Task: estimate the r²SCAN ΔSCF on r²SCAN+rVV10 geometries result for a C atom (bonded to 2 H and 2 C; one of 2 alike) of intact adsorbed BuSH on bare, unpassivated (110) NiAl (surface coverage 1.08 nm⁻²) (remark: its lab check passed, but had no case like this; the hole is probably overscreened in this small cell).
Answer: binding energy of the C 1s photoemission line (zero at the Fermi level, calibrated using one measured line) 285.13 eV

Task: estimate the PBEsol ΔSCF on r²SCAN+rVV10 geometries result for a C atom (bonded to 3 H and Al; one of 2 alike) of intact adsorbed AlMe2(OiPr) on hydroxyl-terminated α-Al$_{2}$O$_{3}$(0001) at a bridging OH coverage of 15.3 nm⁻² (surface coverage 0.73 nm⁻²) (remark: its lab check passed, but had no case like this).
Answer: binding energy E$_{b}$ of the carbon 1s level with respect to the vacuum level of the surface without adsorbates (calibrated to one measured line) 287.54 eV

Q: What does PBEsol ΔSCF on r²SCAN+rVV10 geometries give for a surface C atom (bonded to 3 H, and to N of the adsorbate; 1.6 Å below the adsorbate-free surface's top heavy atom) beside reacted NF3 (split into CH3F2N (with CH3 from the slab, with no bond to the surface) and F (on Si)) on α-cristobalite SiO$_{2}$ (101) with a trimethylsiloxy grafting density of 2.4 nm⁻² and a surface OH density of 2.4 nm⁻² (surface coverage 0.61 nm⁻²) (remark: its lab check passed, but had no case like this; one of several forms of this termination; other products may be lower)?
A: The binding energy E$_{b}$ of the carbon 1s level with respect to the vacuum level of the surface without adsorbates (calibrated to one measured line) is 290.55 eV.

Q: What does r²SCAN ΔSCF on r²SCAN+rVV10 geometries give for a C atom (in C10H28N5Ta; bonded to N, and to 3 Ir of the surface) of reacted Ta(NMe2)5 (split into C10H28N5Ta (on Ir and O) and 2 × H (on Ir)) on (2×2)-O_fcc/Ir(111) at θ_O = 0.25 (surface coverage 0.98 nm⁻²) (remark: its lab check passed, but had no case like this; other products may be lower)?
A: The binding energy of the C 1s photoemission line (zero at the Fermi level, calibrated using one measured line) is 284.70 eV.

Task: estimate the PBEsol ΔSCF on r²SCAN+rVV10 geometries result for a C atom (bonded to 3 H and Si; one of 4 alike) of intact adsorbed SiMe3(NHSiMe3) on clean C54-TiSi$_{2}$(001) (surface coverage 0.64 nm⁻²) (remark: its lab check passed, but had no case like this; the thin slab distorts; the surface is metastable, as it has a lower form; a bond of the surface opens; the hole is probably overscreened in this small cell).
Answer: binding energy of the C 1s photoemission line (zero at the Fermi level, calibrated using one measured line) 284.92 eV

Q: What does PBEsol ΔSCF on r²SCAN+rVV10 geometries give for a C atom (in C2H6N; bonded to 3 H and N; one of 2 alike) of the adsorbed product of the step SiMe3(NMe2) → SiMe3* + NMe2* on Mo(110)-(2×1) with 0.5 ML of O in threefold hollow sites (surface coverage 0.89 nm⁻²) (remark: its lab check passed, but had no case like this; the product may have lower forms)?
A: The binding energy of the C 1s photoemission line (zero at the Fermi level, calibrated using one measured line) is 285.12 eV.

Q: What does PBEsol ΔSCF on r²SCAN+rVV10 geometries give for a C atom (bonded to 3 H and Si; one of 3 alike) of intact adsorbed SiMe3Cl on fluorinated monoclinic HfO2(-111), with 18.3 F per nm² (coverage 0.76 per nm²) (remark: its lab check passed, but had no case like this; the surface is metastable, as it has a lower form; a bond of the surface opens)?
A: The binding energy E$_{b}$ of the carbon 1s level with respect to the vacuum level of the surface without adsorbates (calibrated to one measured line) is 290.93 eV.

Task: estimate the PBEsol ΔSCF on r²SCAN+rVV10 geometries result for a C atom (in C9H24HfN3; bonded to 3 H and C; one of 3 alike) of the adsorbed product of the step Si-H* + Hf(NEtMe)4 → Si-Hf(NEtMe)3* + HNEtMe on hydrogen-passivated Si$_{0.5}$Ge$_{0.5}$(100)-2×1 surface (one H on each dimer atom) (surface coverage 0.82 nm⁻²) (remark: its lab check passed, but had no case like this; one random arrangement of the alloy; the product may have lower forms).
Answer: binding energy E$_{b}$ of the carbon 1s level with respect to the vacuum level of the surface without adsorbates (calibrated to one measured line) 289.85 eV

Task: estimate the r²SCAN ΔSCF on r²SCAN+rVV10 geometries result for a C atom (bonded to 3 H and Ga) of intact adsorbed GaMe on bare Cu(111) slab (surface coverage 1.14 nm⁻²) (remark: its lab check passed, but had no case like this; the hole is probably overscreened in this small cell).
Answer: binding energy of the C 1s photoemission line (zero at the Fermi level, calibrated using one measured line) 283.84 eV

Q: What does r²SCAN ΔSCF on r²SCAN+rVV10 geometries give for a C atom (in C2F3O2; bonded to 2 O and C) of reacted CF3COOH (split into C2F3O2 (on Ti) and H (on N)) on bare, unpassivated (100) TiN (surface coverage 0.86 nm⁻²) (remark: its lab check passed, but had no case like this; other products may be lower)?
A: The binding energy of the C 1s photoemission line (zero at the Fermi level, calibrated using one measured line) is 287.67 eV.

Q: What does PBEsol ΔSCF on r²SCAN+rVV10 geometries give for a C atom (bonded to 3 H and Al; one of 2 alike) of intact adsorbed AlMe2(OiPr) on clean Si-Co-Si trilayer-terminated CoSi$_{2}$(111) (surface coverage 0.91 nm⁻²) (remark: its lab check passed, but had no case like this; at best metastable, as a reacted form is lower)?
A: The binding energy of the C 1s photoemission line (zero at the Fermi level, calibrated using one measured line) is 282.81 eV.

Q: What does r²SCAN ΔSCF on r²SCAN+rVV10 geometries give for a C atom (bonded to 3 H and N; one of 4 alike) of intact adsorbed SiMe2(NMe2)2 on bare Ru(0001) slab (surface coverage 0.99 nm⁻²) (remark: its lab check passed, but had no case like this)?
A: The binding energy of the C 1s photoemission line (zero at the Fermi level, calibrated using one measured line) is 285.78 eV.